Computed values

| Crystal | System | Method | Remark | Log10 of the reaction probability per collision from the gas (300 °C, if the layer doesn't block it) |
|---|---|---|---|---|
| the reaction chd* → cyclo[CH2CHCHCHCHCH]* + H* on Mo(110) precovered with 1.7 C6H6 per nm² | 1.75 nm² cell, chd: 1,3-cyclohexadiene | harmonic transition-state theory on r2SCAN+rVV10//rev-vdW-DF2 | the same calculation in rev-vdW-DF2 missed its lab check on clean surfaces' barriers; any barrier to entering the layer is left out; may be too fast, as any rise to the separated fragments isn't counted | 0.0 |
| dissociation of adsorbed CH₃OH into adsorbed CH₃O and H on Ru(10-15) with 1.8 preadsorbed Cp ligands per nm² | 1.69 nm² surface supercell | harmonic transition-state theory on RPBE//rev-vdW-DF2 | any barrier to entering the layer is left out | -5.7 |
| bond cleavage in (CH₃)₂NNH₂* yielding CH₃N(CH₂)NH₂* and H* on the (111) facet of Rh after preadsorption of 1.9 C5H4Et per nm² | 1.57 nm² surface supercell | harmonic transition-state theory on rev-vdW-DF2 | this method missed its lab check on clean surfaces' barriers; any barrier to entering the layer is left out; may be too fast, as any rise to the separated fragments isn't counted | -0.6 |
| dissociation of adsorbed HCOOH into CHOH* and O* on Ir(111) bearing 1.9 hexafluoroacetylacetonate per nm² | 1.61 nm² cell, hfac: hexafluoroacetylacetonate | harmonic transition-state theory on optB88-vdW//rev-vdW-DF2 | the same calculation in rev-vdW-DF2 missed its lab check on clean surfaces' barriers; any barrier to entering the layer is left out | -6.5 |